First-principles data

Zn interstitial in a-Ru50Ta50, relaxed from the largest voids, site-averaged by RPBE on r²SCAN geometries (remark: not checked against measurements; a learned potential made the glass) => heat of solution relative to bulk Zn 0.37 eV
MoC (P-6m2), Ge on Mo's site by r²SCAN (remark: not checked against measurements) => solution energy of Ge relative to bulk Ge and bulk Mo 5.27 eV
Ta2C (P-3m1), Sb on Ta's site, rich limits set by the pure elements or spontaneous vacancies, ignoring other compounds by r²SCAN (remark: not checked against measurements) => defect formation energy of dissolved Sb, Ta-rich chemical potentials, bulk Sb reference 4.22 eV, defect formation energy of dissolved Sb, C-rich chemical potentials, bulk Sb reference 3.12 eV
hafnium carbide (HfC) (Fm-3m), Co substituting for Hf (CoHf) by PBEsol on r²SCAN geometries (remark: not checked against measurements) => solution energy of Co relative to bulk Co and bulk Hf 5.56 eV
Au (Fm-3m), Li on a lattice site (LiAu) by RPBE on r²SCAN geometries (remark: not checked against measurements) => heat of solution of Li from bulk lithium -1.41 eV
vanadium nitride (V2N) (P-31m), one C atom captured by the V monovacancy, 6 V around C, host N atoms off their lattice positions, vacancy creation counted, references diamond and pure V by r²SCAN (remark: not checked against measurements; a site further from the vacancy may bind it more) => energy of solution ΔE_sol (ZPE not included) 2.64 eV
tantalum silicide (TaSi2) (P6_222), interstitial Cr (Cr_i) by PBEsol on r²SCAN geometries (remark: not checked against measurements) => heat of solution of Cr from bulk chromium 2.98 eV
La interstitial in a-Y2Si2O7, in charge state +3, EF = (E_VBM + E_CBM)/2, averaged over the most favourable site per cell by HSE06 on r²SCAN geometries (remark: not checked against measurements; a learned potential made the glass) => solution energy with a gas-phase La atom as reference -8.67 eV
Rh-atom interstitial in amorphous SiCN:H film material with hydrogen concentration of 21 at.%, in charge state +3, EF = (E_VBM + E_CBM)/2, averaged over the most favourable site per cell by PBEsol on r²SCAN geometries (remark: not checked against measurements; the glass is a bond-switching model; the guest binds to a flaw of the glass in some cells) => heat of solution relative to bulk Rh 3.04 eV, solution energy with a gas-phase Rh atom as reference -3.64 eV
molybdenum nitride (MoN) (Pnma), helium trapped by the molybdenum vacancy, He coordinated by 6 N and 4 Mo, vacancy formation energy included, He referenced to He gas and removed Mo to elemental Mo by r²SCAN (remark: not checked against measurements; the defect's cell may have distorted, which slightly raises its energy) => energy of solution ΔE_sol (ZPE not included) 2.14 eV, heat of solution with zero-point correction 2.25 eV
vitreous SnO2, one triplet O2 molecule, lowest-energy interstitial site of one cell, centre 2.3 Å from the nearest pristine host atom, shortest nonbonded contact O···O 2.39 Å by PBE0-D3(BJ) on r²SCAN+rVV10 geometries (remark: not checked against measurements; a learned potential made the glass; the search can miss sites where the gas takes an electron or reacts) => incorporation energy relative to the isolated gas species (negative if bound) 0.97 eV
Mo interstitial in a-TiSi2O6, in charge state +2, EF = (E_VBM + E_CBM)/2, averaged over the most favourable site per cell by DD-PBE0 on r²SCAN geometries (remark: not checked against measurements; a learned potential made the glass) => solution energy with a gas-phase Mo atom as reference -4.82 eV
Ti3SiC2 (P6_3/mmc), Be substituting for C (BeC) by optB86b-vdW on r²SCAN geometries (remark: not checked against measurements) => dissolution energy of Be with bulk Be and diamond as reference states 3.64 eV
an extra Cr atom in hydrogenated amorphous silicon nitride (SiN:H) with 20% H, charge 0, mean over cells' lowest sites by r²SCAN (remark: not checked against measurements; the glass is a bond-switching model; the guest binds to a flaw of the glass in some cells) => heat of solution relative to bulk Cr 0.73 eV, solution energy with a gas-phase Cr atom as reference -2.76 eV
Mn-atom interstitial in amorphous SiCN:H film material with hydrogen concentration of 39 at.%, in charge state +1, EF = (E_VBM + E_CBM)/2, averaged over the most favourable site per cell by r²SCAN (remark: not checked against measurements; the glass is a bond-switching model) => heat of solution relative to bulk Mn 2.12 eV, solution energy with a gas-phase Mn atom as reference -1.10 eV
titanium aluminum nitride (Ti2AlN) (P6_3/mmc), fluorine trapped by the aluminum vacancy, F coordination: 3 Ti, incl. E_f(V_Al) vs. elemental Al, F source: F2 gas by r²SCAN (remark: not checked against measurements) => energy of solution ΔE_sol (ZPE not included) -1.41 eV, heat of solution with zero-point correction -1.37 eV